First-principles data

Within RPBE-D3//r2SCAN+rVV10, Zr(NEtMe)4 adsorbed on bare α-quartz SiO2(0001), closed by siloxane bridges (molecularly adsorbed at 0.70 per nm²) (remark: not checked against measurements) is found to have an adsorption energy (negative if bound) of -0.84 eV.

Within rev-vdW-DF2//r2SCAN+rVV10, HNMe2 adsorbed on fluorinated bixbyite In2O3(111), with 3.4 bridging F per nm² (molecularly adsorbed at 0.56 per nm²) (remark: not checked against measurements) is found to have an adsorption energy (negative if bound) of -1.40 eV.

The reaction Si-CH3 + H2S → Si-SH + CH4 of one molecule with one Si-CH3 bond in low-k organosilicate glass (SiCOH) with a 2:3 CH3:Si ratio (Si27C18O45H54 supercell) (attack at the Si of one SiO3C1 unit, 1.84 Å bond taken as typical, leaving C attached to 3 H and 1 Si at 111°, 111° and 111° to this bond) was studied in r2SCAN+rVV10 (remark: not checked against measurements; the glass is a bond-switching model), where its energy of the molecule beside the bond before it reacts (relative to the free gas and the empty glass) equals -0.13 eV.

A Co-on-Hf substitution in monoclinic HfO2 (space group P2_1/c, No. 14) (total magnetic moment 4 μB for q = +1 and 5 μB for q = 0, metastable configuration at q = +1) was studied in HISS + one-dimensional multiphonon theory with HSE06 coupling (remark: the same atoms are lower as another defect; may be a broken-symmetry spin state; the host also self-traps holes; from an extrapolated curve; near or past the s-wave limit, so it only shows fast capture; such values missed their lab check badly, and real capture can be far faster), where its direct multiphonon capture cross-section at 300 K (hole capture at charge 0) equals 2.9e-14 cm².

Within DFT-PBEsol, HfO2 (Pca2₁) doped with Ti at 6.25% of the cation sublattice ((111) film biaxially strained by -1%, one Hf30Ti2O64 SQS, P reversal in 32 f.u., lowest path found, path unconstrained) (remark: not checked against measurements) is found to have a switching barrier of 35.4 meV per formula unit.

an isolated neutral Ba–Lu atom pair (lowest-energy electronic state found) was studied in scalar-relativistic r2SCAN, where its highest occupied orbital energy (0.9 Å apart) equals -3.13 eV, its highest occupied orbital energy (1 Å apart) equals -3.05 eV, its highest occupied orbital energy (1.1 Å apart) equals -3.01 eV, its highest occupied orbital energy (1.2 Å apart) equals -3.13 eV, its highest occupied orbital energy (1.3 Å apart) equals -3.61 eV and its highest occupied orbital energy (1.4 Å apart) equals -3.35 eV.

antipolar orthorhombic (Pbca) Hf0.5Zr0.5O2 with Sc on 6.25% of the cation sites and compensating vacancies on 1.56% of the O sites (clamped to the polar phase's (111) plane at -2% biaxial strain, in its own lowest orientation, one quasi-random Hf15Zr15Sc2O63 cell) was studied in HSE06 on r2SCAN+rVV10 geometries (remark: not checked against measurements), where its energy relative to the polar Pca21 film equals -12.8 meV per formula unit.

the gas-phase dissociative ionization e⁻ + HfCl4(SMe2) → HfCl4⁺ + Me2S + 2 e⁻ was studied in PBE0-D3(BJ)//ωB97X-D3(BJ) (remark: not checked against measurements), where its thermochemical threshold energy at 0 K equals 12.04 eV.

the aqueous oxidation of the Ge-Si bond of GeH2(OH)-SiH3 (a cluster model of SiGe) by HO2⁻ (3 further explicit waters, etchant at 1 mol/L, multistep oxidation) was studied in PBE0-D3(BJ)/SMD//B3LYP-D4 (remark: this method missed its lab check; the change with temperature is unreliable; ωB97M-V's barriers for Ge and SiGe are far above those from measured etch rates), where its log10 of the Eyring rate per bond in s⁻¹ (80 °C, 1 mol/L of etchant) equals 7.1.

Within rev-vdW-DF2, the reaction Rh(acac)3(g) + 9 HCOOH(g) → Rh(s) + 24 CO(g) + 39/2 H2(g) (acac: acetylacetonate) (remark: this method missed its lab check, putting depositions too far uphill) is found to have an electronic reaction energy of 31.61 eV, a reaction free energy with each gas at 1 bar (200 °C) of 3.84 eV, a reaction free energy with each gas at 1 bar (300 °C) of -0.84 eV and a reaction free energy with each gas at 1 bar (400 °C) of -5.54 eV.

wurtzite Al0.67Sc0.33N with Ga on 16.7% of the cation sites ((0001) film at +1% biaxial strain, one quasi-random Al24Sc16Ga8N48 cell, uniform polarization reversal through the layered hexagonal structure) was studied in DFT-PBEsol, where its spontaneous polarization (half the charge switched along c) equals 104.7 μC/cm².

Within DFT-r2SCAN, a Zn atom (bonded to 4 O; 3.88 Å from the defect) at an O vacancy (charge 0; the missing O was bonded to 1 In and 3 Zn; nearest metals Zn at 1.6 Å, Zn at 1.7 Å, In at 2.2 Å, Zn at 2.6 Å and Zn at 3.1 Å) in amorphous indium zinc oxide with an atomic In:Zn ratio of 1:5 (remark: such values missed their lab check; a learned potential made the glass; the sign means little, as η is near 1) is found to have a quadrupole coupling C_Q of ⁶⁷Zn of 15.3 MHz and a field-gradient asymmetry η of 0.96.

The etch step (*Si)3SiH + CF2(g) → (*Si)2SiH-CF2-*Si (CF2 inserting into the Si-Si back bond) on Si(111), with one H on each top Si atom (1.15 nm² cell) was studied in r2SCAN+rVV10 (remark: not checked against measurements), where its adsorption energy before reaction (negative if bound) equals -0.12 eV and its reaction energy (from the separated reactants to the product) equals -1.23 eV.

The reaction RuO4 → RuO3* + O* at a full inhibitor layer of butyl(dimethylamino)dimethylsilane (bound by SiMe2(nBu)(NMe2) → SiC8H20N* + ½ H2; 1.9 per nm²) on clean Ru(0001) (lateral cell area: 1.57 nm²) was studied in rev-vdW-DF2//r2SCAN+rVV10 (remark: not checked against measurements; an unconfirmed saddle; the inhibitors move aside, over an unknown barrier), where its transition-state energy (relative to the separated reactants) equals -3.93 eV and its shift of the transition-state energy by the inhibitor (inhibited less uninhibited surface, each at its best site) equals 0.60 eV.

Within r2SCAN+rVV10//rev-vdW-DF2, CH3CCH3* → CH3CCH2* + H* on Co/Si-terminated CoSi(100) (remark: the same calculation in rev-vdW-DF2 missed its lab check; the slab's lower magnetic state isn't used) is found to have an activation barrier from the adsorbed reactant of 0.27 eV.

yttrium-doped Hf0.5Zr0.5O2 in the polar Pca2_1 phase, Y on 6.25% of cation sites with compensating V_O on 1.56% of O sites (ε = -1% (biaxial), (001) film, Hf15Zr15Y2O63 SQS supercell, uniform P reversal, oxygen moving across the cation planes via a Pbcm structure) was studied in r2SCAN+rVV10 (remark: this method missed its lab check; real films switch at far lower fields), where its intrinsic coercive field from the path's steepest slope (forward) equals 17.6 MV/cm and its intrinsic coercive field from the path's steepest slope (backward) equals 16.7 MV/cm.

Within a mean-field microkinetic model on RPBE//rev-vdW-DF2 (worse than guessing on published processes), thermal ALD of Ir on Ir(111) from Ir(EtCp)(cod), then HCOOH (doses: 10 Pa for 2 s then 100 Pa for 10 s, with 5 s purges, cod: 1,5-cyclooctadiene) (remark: this model missed its lab check; the model has no sink for the precursor's carbon, so any that stays limits growth; no growth of Ir; that may be false, as this functional puts deposition too far uphill) is found to have a net Ir growth per cycle (100 °C) of 0.00 atoms/nm², a net Ir growth per cycle (200 °C) of 0.00 atoms/nm², a net Ir growth per cycle (300 °C) of 0.00 atoms/nm² and a net Ir growth per cycle (400 °C) of 0.00 atoms/nm².

Within DFT-r2SCAN, diffusion of interstitial B in cubic Y2O3 (space group Ia-3, No. 206) (path: the lowest for long-range travel, charge +3) (remark: a rival form or path lies close; not checked against measurements) is found to have a migration volume (positive if pressure raises the barrier) of -3.3 Å³, a slope of the migration barrier with tensile biaxial strain in the (001) plane (minimum over orientations) of -66 meV/%, a slope of the migration barrier with tensile biaxial strain in the (001) plane (maximum over orientations) of 84 meV/%, a slope of the migration barrier with tensile strain under uniaxial stress along [110] (minimum over orientations) of -39 meV/% and a slope of the migration barrier with tensile strain under uniaxial stress along [110] (maximum over orientations) of 92 meV/%.

Within r2SCAN-D4//ωB97X-D3(BJ), the gas-phase dissociation WOF4(OMe2) → WOF4 + Me2O (remark: not checked against measurements) is found to have a bond dissociation energy at 0 K of 0.88 eV.

Within DFT-r2SCAN, an O atom (bonded to 3 Ga; 3.19 Å from the defect) at an O vacancy (charge +2; the missing O was bonded to 3 Ga; nearest metals Ga at 1.7 Å, Ga at 2.0 Å, Ga at 2.0 Å, Ga at 3.0 Å and Ga at 3.5 Å) in amorphous Ga2O3 (remark: such values missed their lab check; a learned potential made the glass; includes a lasting rearrangement of the glass) is found to have a quadrupole coupling C_Q of ¹⁷O of 5.58 MHz and a field-gradient asymmetry η of 0.45.

a 4-layer stack of InSe in AbbA CaaC BccB CbbC stacking (site order: bottom to top, uppercase = anion) was studied in HSE06 on r2SCAN+rVV10 geometries (remark: not checked against measurements), where its share of the conduction band minimum on layer 1 from the bottom equals 21 %, its share of the conduction band minimum on layer 2 from the bottom equals 32 %, its share of the conduction band minimum on layer 3 from the bottom equals 30 % and its share of the conduction band minimum on layer 4 from the bottom equals 18 %.

an isolated neutral Sc–Xe atom pair (state: lowest found, energy reference: free atoms) was studied in scalar-relativistic Hartree-Fock (remark: not checked against measurements), where its interaction energy (0.6 Å apart) equals 1082.8 eV, its interaction energy (0.7 Å apart) equals 652.3 eV, its interaction energy (0.8 Å apart) equals 422.8 eV, its interaction energy (0.9 Å apart) equals 288.2 eV, its interaction energy (1 Å apart) equals 199.8 eV and its interaction energy (1.1 Å apart) equals 137.5 eV.

Within PBEsol on r2SCAN+rVV10 geometries, a polar o-phase (Pca21) ZrO2 (110) film with 8 layers of metal ions and vacuum on both sides (top and bottom surfaces each with 3 NH replacing oxygen per 37 Å² cell, polar direction c) (remark: not checked against measurements; sensitive to the arrangement of H) is found to have a magnitude of the difference between its faces' vacuum levels of 0.41 eV.

Within HISS, interstitial Cl in amorphous Ga-Zn oxide (Ga:Zn = 2:1) (at a site where it rests at charge -1 as a chloride ion, with Cl bonded to Zn at 2.48 Å, Zn at 2.56 Å, Ga at 2.70 Å, Zn at 2.77 Å, Fermi level at the conduction band minimum, against ½Cl2) (remark: a learned potential made the glass; not checked against measurements; one site in one model) is found to have a formation energy (charge -1) of -2.40 eV.